According to r2SCAN, TaW6Al intermetallic (No. 166) has an average volume per atom of 16.0 Å^3/atom.
According to optB88-vdW, C3H6N6O5 (No. 14) (at a pressure of 6 GPa) has a hole effective mass (harmonic mean over directions) of 5.634 m₀.
At the LDA level, Mo3NbCN3 (No. 156) ((0001)-plane biaxial strain: +2.4%) shows an electronic density of states near the Fermi level (within about 0.2 eV) of 0.371 states/eV per atom.
According to WC, MnCuCo4Sn2 intermetallic (No. 123) has a net spin moment of 0.66 μ_B/atom.
At the MACE-MPA-0 (machine-learned potential) level, Ni3Mo2Al intermetallic (No. 123) shows a lowest zone-center optical phonon frequency (negative if imaginary) of 93.44 cm-1.
According to PET-OMat-S (machine-learned potential), Mo4Nb intermetallic (No. 87) has a lowest zone-center optical phonon frequency (negative if imaginary) of 158.8 cm-1.
According to PET-MAD-S 1.6 (machine-learned potential), NbV7B8 (niobium vanadium boride) (No. 5) has an average volume per atom of 9.3 Å^3/atom.
According to MACE-MPA-0+D3(BJ) (machine-learned potential), Mg3Cd2ZnS6 (magnesium cadmium zinc sulfide) (No. 156) has a K_0 of 60 GPa.
According to PBEsol, ordered Ba0.5Sr0.5O2 (No. 12) (at a pressure of 8 GPa) has a longest Ba bond length in the first coordination shell of 2.633 angstrom and a ΔV/V of -10.47 %.
At the SevenNet-l3i5 (machine-learned potential) level, Sn2Te3 (P1) shows an E_f of -0.15 eV atom⁻¹.
At the r2SCAN level, Rh4CuAl5 intermetallic (No. 123) ((001)-plane biaxial strain: +2.4%) shows a strain along the (001) plane normal of -2.025 %.
At the r2SCAN level, MgHgSe2 (R3m) shows an E_f of -0.84 eV atom⁻¹.
At the r2SCAN level, Mn3Sn2 intermetallic (No. 62) ((001)-plane biaxial strain: -0.75%) shows a net spin moment of 1.86 μ_B/atom.
At the TM level, Ta3Co5 intermetallic (No. 65) (uniaxially strained by -2.4% along [010]) shows an electronic density of states near the Fermi level (within about 0.2 eV) of 0.910 states/eV per atom.
At the r2SCAN level, TiCdSi2O7 (No. 5) (keeping the CdZrSi2O7 lattice) shows an average nearest-neighbor distance ⟨d_NN⟩ of 1.736 angstrom and an average nearest-neighbor distance at the 6-coordinate Ti site of 2.027 angstrom.
At the OFR2 level, BaIr intermetallic (No. 166) shows a calculated energy gap of 0.00 eV.